{"formula": "fluorinated anatase TiO₂(101), with 10.3 F per nm²", "case": "reaction Ti(Me2amd)3* + F* → Ti vacancy + TiF(Me2amd)3(g) (Me2amd = N,N'-dimethylacetamidinate) at a top Ti atom (originally bonded to 4 O and 2 F), periodic surface cell, 1.16 nm² in area", "xc": "rev-vdW-DF2//r2SCAN+rVV10", "remark": "not checked against measurements; a state may be metastable; crowded by its periodic images", "desorption energy of the etch product [eV]": 2.60}
{"formula": "LaCl₃(101̄0) slab", "case": "reaction La(dmae)3* → La vacancy + La(dmae)3(g) (dmae = 2-dimethylaminoethoxide) at a top La atom (originally bonded to 8 Cl), periodic surface cell, 1.96 nm² in area", "xc": "RPBE//r2SCAN+rVV10", "remark": "not checked against measurements", "desorption energy of the etch product [eV]": 0.85}
{"formula": "HfF₄(1̄11) slab", "case": "reaction HfCl2* + 2 F* → Hf vacancy + HfF2Cl2(g) at a top Hf atom (originally bonded to 6 F), periodic surface cell, 1.78 nm² in area", "xc": "r2SCAN+rVV10", "remark": "not checked against measurements", "desorption energy of the etch product [eV]": 2.89}
{"formula": "six-coordinated surface site of ScF₃(100)", "case": "reaction ScI* + 2 F* → Sc vacancy + ScF2I(g) at a top Sc atom (originally bonded to 6 F), periodic surface cell, 1.62 nm² in area", "xc": "RPBE//r2SCAN+rVV10", "remark": "not checked against measurements; includes a rearrangement of the surface; the vacancy's form may be peculiar to r2SCAN+rVV10", "desorption energy of the etch product [eV]": 3.46}
{"formula": "SrF2(111)", "case": "reaction Sr(C2H5)2* → Sr vacancy + Sr(C2H5)2(g) at a top Sr atom (originally bonded to 7 F), 1.29 nm² cell", "xc": "ωB97M-V//r2SCAN+rVV10", "remark": "not checked against measurements", "desorption energy of the etch product [eV]": 6.15}
{"formula": "β-ZrF4(100)", "case": "reaction Zr(OiPr)* + 3 F* → Zr vacancy + ZrF3(OiPr)(g) at a top Zr atom (originally bonded to 6 F), 1.54 nm² cell", "xc": "RPBE//r2SCAN+rVV10", "remark": "not checked against measurements", "desorption energy of the etch product [eV]": 0.91}
{"formula": "bare bixbyite Y2O3(111)", "case": "reaction YCl3(THF)2* + 3 H* (on O) → Y vacancy holding 3 H + YCl3(THF)2(g) at a top Y atom (originally bonded to 5 O), 1.94 nm² cell", "xc": "ωB97M-V//r2SCAN+rVV10", "remark": "not checked against measurements; a state may be metastable", "desorption energy of the etch product [eV]": 6.45}
{"formula": "clean CoO(100) surface", "case": "reaction Co(Me2amd)2* + 2 H* (on O) → Co vacancy holding 2 H + Co(Me2amd)2(g) (Me2amd = N,N'-dimethylacetamidinate) at a top Co atom (originally bonded to 5 O), periodic surface cell, 1.42 nm² in area", "xc": "HSE06-D3(BJ)//r2SCAN+rVV10", "remark": "not checked against measurements; a structure isn't fully relaxed; another spin state is close in energy; crowded by its periodic images; includes a rearrangement of the surface", "desorption energy of the etch product [eV]": 3.60}
{"formula": "six-coordinated surface site of GaF₃(011̄2)", "case": "reaction Ga(HCOO)* + 2 F* → Ga vacancy + GaF2(HCOO)(g) at a top Ga atom (originally bonded to 6 F), periodic surface cell, 2.01 nm² in area", "xc": "rev-vdW-DF2//r2SCAN+rVV10", "remark": "not checked against measurements; a state may be metastable", "desorption energy of the etch product [eV]": 4.20}
{"formula": "δ-ZnCl2(100)", "case": "reaction Zn(py)2* + 2 Cl* → Zn vacancy + ZnCl2(py)2(g) (py = pyridine) at a top Zn atom (originally bonded to 4 Cl), 1.82 nm² cell", "xc": "HSE06-D3(BJ)//r2SCAN+rVV10", "remark": "not checked against measurements", "desorption energy of the etch product [eV]": 2.23}
{"formula": "fluorinated rutile SnO₂(110) surface with F coverage of 9.3 nm⁻²", "case": "reaction Sn(OiPr)2* + 2 F* → Sn vacancy + SnF2(OiPr)2(g) at a top Sn atom (originally bonded to 5 O and 1 F), periodic surface cell, 1.29 nm² in area", "xc": "RPBE//r2SCAN+rVV10", "remark": "not checked against measurements; a state may be metastable; sensitive to the slab's thickness", "desorption energy of the etch product [eV]": 0.57}
{"formula": "MgF₂(110) slab", "case": "reaction Mg(acnac)* + F* → Mg vacancy + MgF(acnac)(g) (acnac = 4-iminopent-2-en-2-olate) at a top Mg atom (originally bonded to 5 F), periodic surface cell, 1.58 nm² in area", "xc": "rev-vdW-DF2//r2SCAN+rVV10", "remark": "not checked against measurements", "desorption energy of the etch product [eV]": 4.92}
{"formula": "MnCl2(10-14)", "case": "reaction Mn(en)* + 2 Cl* → Mn vacancy + MnCl2(en)(g) (en = ethylenediamine) at a top Mn atom (originally bonded to 5 Cl), 1.58 nm² cell", "xc": "rev-vdW-DF2//r2SCAN+rVV10", "remark": "not checked against measurements", "desorption energy of the etch product [eV]": 2.17}
{"formula": "clean α-Al₂O₃(0001) surface", "case": "reaction AlCl3(THF)* + 3 H* (on O) → Al vacancy holding 3 H + AlCl3(THF)(g) at a top Al atom (originally bonded to 3 O), periodic surface cell, 1.37 nm² in area", "xc": "HSE06-D3(BJ)//r2SCAN+rVV10", "remark": "not checked against measurements; a state may be metastable", "desorption energy of the etch product [eV]": 2.92}
{"formula": "LiF(100) slab", "case": "reaction Li(DME)* + F* → Li vacancy + LiF(DME)(g) (DME = 1,2-dimethoxyethane) at a top Li atom (originally bonded to 5 F), periodic surface cell, 1.18 nm² in area", "xc": "RPBE//r2SCAN+rVV10", "remark": "not checked against measurements", "desorption energy of the etch product [eV]": 2.14}
{"formula": "ZnF₂(110) carrying one additional ZnF₂ formula unit", "case": "reaction Zn(OCH3)* + F* → ZnF(OCH3)(g) at the added Zn atom (originally bonded to 5 F), periodic surface cell, 1.65 nm² in area", "xc": "RPBE//r2SCAN+rVV10", "remark": "not checked against measurements", "desorption energy of the etch product [eV]": 0.77}